Calculated properties

Crystal  Symmetry  Case  Method  Remark  Result  expt.
CdSr₂PtO₅  Immm  -  PBEsol  -  cell volume per atom 14 Å^3/atom  -
Pt₂S₂SeTe  P2₁/m  at p = 0.5 GPa  rSCAN  -  density of states within about 0.4 eV of the Fermi energy 0.203 states/eV per atom  -
Ti₂Co₃Ni₂Al₃  P4mm  at p = 6 GPa  PBEsol  -  reflectance (589 nm) 50.01 %; 589 nm refractive index 3.115; Im(ñ) at 589 nm 2.827; 193 nm refractive index 1.577; Im(ñ) at 193 nm 2.291  -
PbS₂  Fm3̄m  -  r2SCAN  -  density ρ 5.920 g/cm^3; average nearest-neighbor distance 2.913 Å; lattice constant a 6.727 Å; avg. NN distance at the S site (4 neighbors) 2.913 Å  -
Ba₂PtNiO₆  R3̄  cell parameters taken from Sr₂PtNiO₆  PBEsol  -  total magnetic moment per atom 0.2 Bohr magnetons per atom  -
LiLa₂TaO₆  P2₁/c  -  PBEsol  -  frequency of the lowest Γ-point optical mode (negative values denote imaginary frequencies) 63.54 1/cm; mean electronic dielectric constant ε_∞ 4.826; directionally averaged long-wavelength refractive index 2.197  -
Cr3Ga  Pm-3n  -  rSCAN  -  density of states within about 0.2 eV of the Fermi energy 0.677 states/eV per atom  -
Ba₂SrRuO₆  R3̄  -  MACE-MPA-0 (machine-learned potential)  -  cell volume per atom 16 Å^3/atom  -
MgSn₃S₂Se₂  R3̄m  -  SevenNet-l3i5 (machine-learned potential)  -  cell volume per atom 24 Å^3/atom  -
cubic SrSnO3  Pm-3m  +3% biaxial strain in the (111) plane, other dimensions held  r2SCAN  -  CBM effective mass 0.19 m_e  -
NiCu₆  R3̄  -  PBEsol  without LO-TO splitting  maximum zone-center phonon frequency (no LO-TO splitting) 253 1/cm  -
InGa₄AlN₆  P3  -  HSE06  -  calculated lowest direct bandgap 3.020 eV; median optical transition energy 8.903 eV  -
In₃Al₃P₄As₂  P3m1  -  HSE06  doubtful: it includes the strain energy of another functional's geometry  ΔH_f -0.5 eV atom⁻¹  -
cubic CaSiO₃ perovskite  Pm3̄m  -1.5% (001) biaxial strain  PBEsol  -  E_strain 5.460 meV/atom; average in-plane stress (tensile positive) -6.627 GPa  -
BaCdNH  P6₃mc  -  r2SCAN  doubtful: two programs disagree under PBEsol  193 nm refractive index 1.868  -
CdHg₃Zn₄Se₈  P3m1  -  SOGGA  -  cell volume per atom 25 Å^3/atom  -
V₂Ti₂O₇  C2/m  -  LDA  doubtful: it includes the strain energy of another functional's geometry  ΔH_f -3.0 eV atom⁻¹  -
AgCuAl₄  C2/m  -  mBEEF  -  density of states within about 0.2 eV of the Fermi energy 0.334 states/eV per atom  -
AgGaO₂  P3m1  -  PBEsol  -  ΔH_f -1.2 eV atom⁻¹  -
In₃AlP₂Sb₂  P3m1  -  PET-OMAD-S (machine-learned potential)  without LO-TO splitting  maximum zone-center phonon frequency (no LO-TO splitting) 401 1/cm  -
HfZrIr2Co2In2  P-4m2  -2.4% biaxial strain in the (001) plane, other dimensions held  PBEsol  doubtful  E_strain 25.35 meV/atom  -
YC₂  C2/c  -  PBEsol  -  ΔH_f -0.2 eV atom⁻¹  YC2 (I4/mmm): formation enthalpy -27 kcal/mol (298 K)
Ag₃Pd₅  Cm  -  HSE06  -  calculated E_g 0.0 eV  -
MgHgCdS₃  P3m1  -  PBEsol  -  hole effective mass (harmonic mean over directions) 0.254 m_e; G_H 16.94 GPa; isotropic Young's modulus in the Voigt–Reuss–Hill (VRH) scheme 46.42 GPa; elastic stiffness coefficient c11 89.37 GPa; elastic stiffness coefficient c12 49.27 GPa  -